Formula & Space group & Case & Method & Remark & Result \\
\hline
silicon & - & substitutional Bi atom adjacent to a substitutional S atom, total magnetization (μB): 0 for q = +1, 1 for q = 0 & r²SCAN & it has rearranged away from the named sites; depends on the cell's size; such barriers missed their lab check, and real ones can be far lower & Marcus electron-capture barrier, q = +1 0.02 eV \\
4H-silicon carbide & - & Ga substituting for Si adjacent to a Si vacancy defect, hk configuration on Si sites, total magnetic moment 3 μ_B for q = -2 and 2 μ_B for q = -3 & HISS & the spin is unsure; the pair isn't bound at some charges; such barriers missed their lab check, and real ones can be far lower & Marcus electron-capture barrier, q = -2 0.05 eV \\
β-Ga2O3 & C2/m & P on O's site, on the O site with 3 Ga neighbours at a mean 1.87 Å, net spin 1 μB at charge +2 and 0 μB at charge +1, in a metastable form at charge +2 & HISS & one charge is never the lowest (negative U); the host also self-traps holes; such barriers missed their lab check, and real ones can be far lower & E$_{b}$ (Marcus), hole capture, q = +1 0.02 eV \\